First-principles data

formula; space group; system; theory; result
YBO3 (yttrium borate); R-3c; temperature: 1200; PET-MAD corrected by r2SCAN; "mean CLTE, 300 K to 1200 K (MD, DFT-corrected potential) 4.4 10⁻⁶/K; highest minus lowest linear CTE along the crystallographic axes (300 to 1200 K, molecular dynamics with a DFT-corrected force field) 14.1 10⁻⁶/K; magnitude of the average coefficient of linear thermal expansion between 300 and 1200 K 4.4 10⁻⁶/K"
WZnN2; P6_3/mmc; -; r2SCAN; "density 11.71 g cm⁻³; crystal binding energy relative to isolated atoms 5.17 eV/atom"
AlCdLiP2; P-4m2; -; r2SCAN+rVV10; "density 3.63 g cm⁻³; signed distance to the hull of all other phases (positive above) 101 meV/atom; crystal binding energy relative to isolated atoms 3.28 eV/atom"
CaBaTe2; I4_1/amd; -; r2SCAN+rVV10; formation energy per atom -2.0 eV/atom
GaNi3Li4Ge2; R3m; -; r2SCAN; "density 5.80 g cm⁻³; signed distance to the hull of all other phases (positive above) 44 meV/atom; crystal binding energy relative to isolated atoms 3.43 eV/atom; DOS at the Fermi level 0.41 per eV per atom"
AlLuF6; Fm-3m; -; r2SCAN; atomic volume 15 A^3/atom
PdNi3S4; P4_2/m; compare: mixture; LDA against the same mixture; formation energy with respect to competing phases (LDA) 50 meV/atom
La2Mn2O2S3; I-4m2; start: HSE06; DFT (HSE06); HSE06 starting-point band gap for G0W0 3.51 eV